## Si2Ta (P6222, #180), Cd dissolved, rich limits set by the pure elements or spontaneous vacancies, ignoring other compounds
optB86b-vdW on r2SCAN geometries results
remark: the same calculation in r2SCAN missed its lab check
activation energy for Si-vacancy-mediated diffusion at equilibrium under Ta-rich conditions, referenced to the most stable site: 2.09 eV
Q (V_Si mechanism, equilibrium, Si-rich, from the most stable site): 2.77 eV

## RhSi (Pnma), dissolved Na, rich limits set by the pure elements or spontaneous vacancies, ignoring other compounds
optB86b-vdW on r2SCAN geometries results
remark: the same calculation in r2SCAN missed its lab check; this route is in doubt
activation energy for Si-vacancy-mediated diffusion at equilibrium under Rh-rich conditions, referenced to the most stable site: 2.14 eV
Q (V_Si mechanism, equilibrium, Si-rich, from the most stable site): 5.07 eV

## NiSi2 (Fm-3m, #225), Cd dissolved, rich limits set by the pure elements or spontaneous vacancies, ignoring other compounds
RPBE on r2SCAN geometries results
remark: the same calculation in r2SCAN missed its lab check; this route is in doubt
activation energy for Si-vacancy-mediated diffusion at equilibrium under Ni-rich conditions, referenced to the most stable site: 1.35 eV
Q (V_Si mechanism, equilibrium, Si-rich, from the most stable site): 1.82 eV

## WSi2 (I4/mmm), dissolved Ga, rich limits set by the pure elements or spontaneous vacancies, ignoring other compounds
DFT-r2SCAN results
remark: this method missed its lab check; may not be converged with the cell's size; this route is in doubt
activation energy for Si-vacancy-mediated diffusion at equilibrium under W-rich conditions, referenced to the most stable site: 2.44 eV
Q (V_Si mechanism, equilibrium, Si-rich, from the most stable site): 2.91 eV

## MoSi2 (I4/mmm), dissolved La, rich limits set by the pure elements or spontaneous vacancies, ignoring other compounds
PBEsol on r2SCAN geometries results
remark: the same calculation in r2SCAN missed its lab check; may not be converged with the cell's size; this route is in doubt
activation energy for Si-vacancy-mediated diffusion at equilibrium under Mo-rich conditions, referenced to the most stable site: 1.27 eV
Q (V_Si mechanism, equilibrium, Si-rich, from the most stable site): 2.17 eV